Calculated properties

Calculations on the (001) face of B33 HfNi (Cmcm) (6.0 Å slab) with PBEsol yield an average distance from each atom to its closest neighbor of 2.537 Å, a film thickness (nucleus to nucleus) of 3.845 Å and a min. internuclear distance of 2.527 Å.
With PBE, we obtain for the (100) face of KMgSb (P4/nmm) (4.8 Å slab) an average distance from each atom to its closest neighbor of 3.007 Å, a film thickness (nucleus to nucleus) of 3.006 Å and a min. internuclear distance of 2.804 Å.
With WC, we obtain for the (100) face of ordered GaAs0.4Sb0.6 (Imm2) (4.2 Å slab) an electron affinity of 3.69 eV.
With PBE, we obtain for the (111) face of L12 Pt3Ni (6.7 Å slab) (remark: not the ground state) an average distance from each atom to its closest neighbor of 2.698 Å, a film thickness (nucleus to nucleus) of 4.478 Å and a min. internuclear distance of 2.689 Å.
Calculations on a neutral silicon interstitial in α-ThSi2-type lanthanum disilicide (I41/amd) (30-atom simulation cell) with PBEsol yield a near-Fermi-level density of states (DOS, window half-width ≈ 0.4 eV) of 0.485 states/eV per atom.
With PBE, we obtain for Co4Cu5Si3 (P-43m) a density of 6.613 g/cm^3, an average distance from each atom to its closest neighbor of 2.330 Å, a unit-cell edge length a of 5.430 Å, a mean nearest-neighbour (NN) distance of silicon for a coordination number of 4 of 2.330 Å and a mean nearest-neighbour (NN) distance of copper for a coordination number of 4 of 2.365 Å.
With LDA, we obtain for a nanosheet of NbSSe (R3m) (4-layer) a near-Fermi-level density of states (DOS, window half-width ≈ 0.2 eV) of 0.890 states/eV per atom.
With HSE06@PBE, we obtain for the (11-20) face of In2GaP3 (P3m1) (10.1 Å slab) a calculated energy gap of 1.69 eV.